| Crystal | System | Functional | Remark | Result |
|---|---|---|---|---|
| amorphous Al2O3 surface with an OH density of 7.2 nm⁻² | reaction O-H* + GaMe3 → O-GaMe2* + CH4 (GaMe3 = trimethylgallium) at a full inhibitor layer of (dimethylamino)trimethylsilane (bound by SiMe3(NMe2) + H* → SiC3H9* + C2H7N; 2.7 per nm²), 1.11 nm² cell | r2SCAN+rVV10 | not checked against measurements; one patch of a glass that a learned potential made; the slab has a lower form | transition-state energy referenced to the reactants at infinite separation 0.31 eV; ETS − EIS, with the adsorbed state as initial state (IS) 0.92 eV; ΔETS = ETS(with inhibitor) − ETS(without inhibitor), best site on each surface 1.21 eV; energy change of reaction from isolated reactants to adsorbed products -1.51 eV; ΔE, separated reactants → separated products -1.34 eV |
| amorphous Si3N4 film surface with NH2 and NH site densities of 4.3 and 4.3 nm⁻², respectively | reaction [C4H7O2]* + Hf(NMe2)4 → NMe2* + [C4H7O2]Hf(NMe2)3 (Hf(NMe2)4 = tetrakis(dimethylamido)hafnium) at a full inhibitor layer of butanoic acid (bound by nPrCOOH + NH2* → C4H7O2* + NH3; 4.3 per nm²), less one molecule per cell,, 1.16 nm² cell | optB88-vdW//r2SCAN+rVV10 | not checked against measurements; a higher saddle may lie on the way; its edge-sharing tetrahedra may be unusually reactive; one patch of a glass that a learned potential made; the slab has a lower form | transition-state energy referenced to the reactants at infinite separation 1.96 eV; ETS − EIS, with the adsorbed state as initial state (IS) 2.93 eV |